Calculated properties

Task: estimate the DFT (LDA) result for r-TiO2 (rutile phase) ((101) film strained 50% of the way to the lattice of IrO2, space group P21/c, the ideal rutile cell's axes) (remark: the same calculation in PBEsol on the r2SCAN+rVV10 structure missed its lab check).
Answer: optical permittivity along a 7.54, optical permittivity along b 7.40 and optical permittivity along c 8.85

Task: estimate the DFT (LDA) result for rutile TiO2 with 2 Al_Ti and 1 V_O per 8-f.u. cell (lowest arrangement found, (100) film at -1% biaxial strain, space group P1, the ideal rutile cell's axes) (remark: the same calculation in PBEsol on the r2SCAN+rVV10 structure missed its lab check).
Answer: optical permittivity along a 5.69, optical permittivity along b 5.58 and optical permittivity along c 6.55

Task: estimate the PBEsol on r2SCAN+rVV10 geometries result for BaSnO3 with the perovskite structure ((110) film at +2% biaxial strain, space group Cmmm, pseudocubic axes a ≤ b) (remark: this method missed its lab check).
Answer: optical permittivity along a 5.13, optical permittivity along b 5.13 and optical permittivity along c 5.24

Task: estimate the DFT-PBEsol result for an anatase TiO2 supercell of 16 formula units with 4 Ti replaced by Al and 2 O vacancies (lowest arrangement found, stress-free, space group P-1, the ideal anatase cell's axes a ≤ b) (remark: the same calculation in PBEsol on the r2SCAN+rVV10 structure missed its lab check; a lower form of the anatase cell exists).
Answer: optical permittivity along a 5.26, optical permittivity along b 5.07 and optical permittivity along c 5.18

Q: What does DFT (LDA) give for Ti-site-substituted SrTiO3 in the perovskite structure (1 Zr per 4 f.u.) ((110) film at -2% biaxial strain, space group P1, pseudocubic axes a ≤ b) (remark: the same calculation in PBEsol on the r2SCAN+rVV10 structure missed its lab check; for one orientation of the dopants)?
A: The optical permittivity along a is 5.71, the optical permittivity along b is 5.73 and the optical permittivity along c is 5.79.

Q: What does DFT (LDA) give for Sr-site-substituted SrTiO3 in the perovskite structure (4 Ba per 8 f.u.) (one quasi-random cell, (001) film clamped to the lattice of SrVO3, space group P42mc, pseudocubic axes a ≤ b) (remark: the same calculation in PBEsol on the r2SCAN+rVV10 structure missed its lab check; for one orientation of the dopants)?
A: The optical permittivity along a is 6.16, the optical permittivity along b is 6.16 and the optical permittivity along c is 5.26.

Task: estimate the DFT (LDA) result for Ti-site-substituted BaTiO3 in the perovskite structure (1 Hf per 8 f.u.) (stress-free, space group R3m, pseudocubic axes a ≤ b ≤ c) (remark: the same calculation in PBEsol on the r2SCAN+rVV10 structure missed its lab check).
Answer: optical permittivity along a 5.92, optical permittivity along b 5.92 and optical permittivity along c 5.92

Task: estimate the DFT-PBEsol result for rutile-structured TiO2 with Al-for-Ti and F-for-O substitutions (1 and 1, respectively, per 8-f.u. supercell) (lowest arrangement found, (001) film at 0% biaxial strain, space group Cm, the ideal rutile cell's axes a ≤ b) (remark: the same calculation in PBEsol on the r2SCAN+rVV10 structure missed its lab check).
Answer: optical permittivity along a 6.25, optical permittivity along b 6.25 and optical permittivity along c 7.35